| Compound | System | Method | Remark | Result |
|---|---|---|---|---|
| clean C54-TiSi2(001) | reaction [C6H6N]* + Ru(tmm)(CO)3 → [C6H6N]Ru(tmm)(CO)2* + CO (Ru(tmm)(CO)3 = tricarbonyl(trimethylenemethane)ruthenium) at a full inhibitor layer of aniline (bound by aniline → C6H6N* + H*; 4.5 per nm²), less one molecule per cell,, 1.57 nm² periodic slab, gas held at 10 Pa | transition-state theory on r²SCAN+rVV10 | not checked against measurements; from a constrained structure, not a true saddle; the slab has a lower form; with estimated vibrations | lg(A/s⁻¹) for the forward reaction of the adsorbed reactant, T = 250 °C 11.4; log10 k_fwd (k_fwd in s⁻¹, adsorbed reactant) at 250 °C -19.3 |
| oxygen at the coincidence-lattice interface of aluminum (111) with the titanium-terminated (111) face of TiN | one solute atom per 0.90 nm², with TiN strained -1.7% and -1.7% to fit a 13:12 surface-cell match at 16.1° rotation | DFT (PBEsol) | not checked against measurements; an idealized interface, with no sites tried inside the TiN | E_seg at the most stable segregation site, relative to an interstitial site in bulk Al (negative if bound) -0.28 eV |
| Hf(MeCp)2Me(OMe) adsorbed on bare Ru(0001) | coverage 0.63 per nm², reacted: split into HfC13H17O (on Ru) and CH3 (on Ru), 1 Hf-C bond opened | vdW-DF2 | the same calculation in r2SCAN+rVV10 missed its lab check; other products may be lower | energy change on reactive adsorption of the gas-phase molecule (negative if exothermic) -1.06 eV |
| asymmetric Σ3 [1-10] tilt grain boundary with (55-1)/(117) boundary planes in fcc Ir | - | PBEsol+SOC + Landauer transport | the same calculation in r2SCAN missed its lab check; may not be converged | Sharvin-corrected specific resistance 0.465 fΩ m²; 1 − T̄ for electrons incident from the (55-1) grain (T̄ = mean transmission probability) 46.9 %; 1 − T̄ for electrons incident from the (117) grain (T̄ = mean transmission probability) 47.5 %; Landauer–Büttiker conductance per unit area 1.015 ×10¹⁵ S/m² |
| gaseous SnMe3(CF3) | name: trimethyl(trifluoromethyl)tin | B2GP-PLYP-D3(BJ)//ωB97X-D3(BJ) | not checked against measurements; the ion is at best metastable | E(neutral) − E(anion) at the anion's equilibrium geometry 1.56 eV |
| Si in place of Al at the 180° domain wall on (11-20) in wurtzite AlN | the armchair inversion boundary, charge +1, one defect per 107 Å² of wall, wall moving held flat | LDA on r²SCAN+rVV10 geometries | not checked against measurements; uncorrected for its images' field, which can attract the wall | domain-wall step barrier through the defect, easier direction 2.495 eV; domain-wall step barrier through the defect, harder direction 2.495 eV; overall energy barrier for the domain wall to pass the defect, easier direction 2.510 eV; overall DW propagation barrier across the defect site (harder direction) 2.510 eV |
| H-substituted O site in an a-SiO2 stack with Mo(110) electrodes on both sides and 1.8 more O per square nanometre | interface #1, 1.1 Å from the electrode's outermost atomic layer, first shell of 2 Mo and 1 Si, 8.9×10¹³/cm² | LAK | one site in one model; the defect moves or rebonds away from this site; includes a wider rearrangement of the stack; not checked against measurements | defect formation energy, E_F set by the metal electrode, μ from the total energies of the H2 and O2 molecules 3.66 eV |
| reaction of H3PO4 with the yttrium silicate model compound Y(OH)2(H2O)-OSi(OH)3 to break the Y–O bond under aqueous conditions | 1 M etchant, 3 more waters treated explicitly, bond from the metal to the incoming group forms first | r²SCAN-D4/SMD//B3LYP-D4 | this method missed its lab check; in ωB97M-V/SMD it lies below a neighboring minimum, so is no barrier from that side; includes the metal's uptake of water; the metal may hold too few waters; forms with a further bridge, which can be much lower, were left out | free energy of the third transition state (Y-O bond breaking) with respect to the isolated reactants at 25 °C -108.9 kJ mol⁻¹ |